tetragonal ordered Cs0.5K0.5YCdN2 (I-42m), under biaxial strain of +0.8% in the (001) plane
functional: GGA-PBEsol
atomic volume: 23 Å^3/atom

Bi2SeTe2, 2D sheet
functional: HSE
theoretical direct band gap: 1.734 eV

Ti4CN3 (Pm-3m), at 7.5 GPa
functional: r²SCAN
remark: without LO-TO splitting
maximum zone-center phonon frequency (no LO-TO splitting): 640 cm-1

rock salt CsCl (Fm-3m), +1% [111] uniaxial strain
functional: GGA-PBEsol
strain energy Es: 0.112 meV/atom
uniaxial normal stress (compression negative): 0.107 GPa

tetragonal Zn3S2Te (I-4m2), under biaxial strain of -4.5% in the (001) plane
functional: Stillinger-Weber (force field)
remark: without LO-TO splitting
maximum zone-center phonon frequency (no LO-TO splitting): 461 cm-1

SnSSe, 2D sheet, biaxial in-plane strain ε = +0.8%
functional: HSE
theoretical band gap: 1.8 eV

monoclinic ordered GeS0.25Se0.75 (Pm)
functional: r²SCAN+rVV10
conduction-band effective mass: 0.26 m0

TiZrO4 (R-3m)
functional: rSCAN
remark: doubtful
conduction-band effective mass: 2.22 m0